[GFN1-xTB (tight binding)] In3PAs2 (space group Pm), Pm-ordered, unlike-pair fraction 50%: relative energy vs. the Pm ordering with 44% heteroatomic pairs = -1.386 meV atom⁻¹